Calculated properties

CH2CHCCH adsorbed on Ir(100) by detailed balance with unit sticking on r2SCAN+rVV10//rev-vdW-DF2 (remark: the same calculation in rev-vdW-DF2 missed its lab check on binding energies) → log10(kd/s⁻¹) for desorption at 200 °C -33.4, log10(kd/s⁻¹) for desorption at 300 °C -24.2, log10(kd/s⁻¹) for desorption at 400 °C -17.7